DFT results

[r²SCAN+rVV10] clean (110) surface of tungsten, reaction CF3COOH → C2OF3* + O* + H* (in which further bonds part too), 1.13 nm² periodic slab model: O-H distance at the transition state (a bond that the reaction breaks) = 1.25 Å, lower bound on the transition state's imaginary frequency = 1428 cm-1, zero-point correction to the transition-state energy (relative to the separated reactants) = -0.21 eV
[r²SCAN molecular dynamics] β-Si3N4(0001) slab carrying 6.0 NH2 and 6.0 NH per square nanometer, recoil ejection of NH from the surface, whole NH group kicked along the outward surface normal, 2 N–Si bonds to the surface, group's N atom 2.35 Å below the topmost atom, 1.50 nm² cell, 0 K (remark: not checked against measurements; the threshold for a recoil of one of its atoms alone could be quite different): threshold recoil energy = 11.0 eV, ratio of the threshold recoil energy to the frozen-atom removal energy = 1.48
[HSE06-D3(BJ)//r²SCAN+rVV10] amorphous Al2O3 surface with an OH density of 7.2 nm⁻², MoO2Cl2 adsorbed on a full inhibitor layer of ethanol (bound by EtOH + OH* → C2H5O* + H2O; 5.4 per nm²), less one molecule per cell,, 1.11 nm² periodic slab model (remark: not checked against measurements; one patch of a glass that a learned potential made; the slab has a lower form): molecular adsorption energy (negative if bound) = -0.94 eV
[transition-state theory on r²SCAN+rVV10] surface-chlorinated (-111)-oriented monoclinic HfO2 carrying 2.3 terminally bound and 6.9 bridge-bonded Cl per nm², reaction Cl* + MoOCl4 → MoOCl5* (bound by one of its O in the place of that Cl), in-plane cell area 1.31 nm², pressure of the gas 10 Pa (remark: this method missed its lab check on sticking probabilities; includes the strain of a crowded layer): Arrhenius activation energy of the reaction from the adsorbed state (250 °C) = 0.89 eV, log10 of the prefactor of the reaction from the adsorbed state in s⁻¹ (250 °C) = 11.4, log10 of the rate constant of the reaction from the adsorbed state in s⁻¹ (250 °C) = 2.8, log10 of the reverse rate constant in s⁻¹ (250 °C) = 9.0, log10 of the forward rate per site in s⁻¹, ignoring the reverse reaction (250 °C) = -5.0
[rev-vdW-DF2] H2 adsorbed on Si-terminated tetragonal MoSi2(112) precovered with 3.2 CH per nm², 1.24 nm² cell (remark: this method missed its lab check on clean surfaces): adsorption energy (negative if bound) = -0.08 eV, change in adsorption energy from the clean surface (positive if weaker) = -0.02 eV
[CCSD(T)//ωB97X-D3(BJ)] dissociative attachment of a free electron to PH2Cl (gas phase, products PH2⁻ and Cl) (remark: not checked against measurements): thermochemical threshold energy at 0 K = 2.03 eV
[ωB97M-V//ωB97X-D3(BJ)] gaseous CHCl=CHCl, name: (Z)-1,2-dichloroethylene: vertical ionization energy = 9.66 eV
[r²SCAN with semicore states] indium gallium oxide (amorphous, 1 In per 1 Ga), Ga atom (bonded to 4 O at 1.83 to 1.90 Å) (the higher in coupling of 2 such), defect-free, melt-quenched sample 3 (remark: such values missed their lab check; a learned potential made the glass): quadrupole coupling C_Q of ⁷¹Ga = 18.6 MHz
[hybrid DFT (HSE06)] cubic SrTiO3 [Pm-3m], Sn on Sr's site, with the pure elements as reservoirs (remark: not checked against measurements): formation energy with Fermi level in mid gap = 4.30 eV, most stable charge with Fermi level in mid gap = 2 e, formation energy with Fermi level at valence band top (charge +2) = 0.97 eV, formation energy with Fermi level at valence band top (charge 0) = 5.03 eV
[scalar-relativistic r²SCAN] As–Ru pair (neutral atoms, isolated), spin treatment: unrestricted, state: lowest found (remark: spin-contaminated, so the true ground state's may differ): net number of unpaired spins (0.3 Å apart) = 1
[DD-RSH-CAM] 3R-MoS2 [R3m, no. 160], substitutional Cr impurity at the Mo site (remark: less sure for a partly filled d or f shell; this method missed its lab check): transition level above valence band (0/-1) = 0.68 eV, transition level below conduction band (0/-1) = 0.70 eV
[ωB97M-V//ωB97X-D3(BJ)] the gas-phase dissociative ionization e⁻ + CHFClI → CHFI⁺ + Cl + 2 e⁻: thermochemical threshold energy at 0 K = 11.52 eV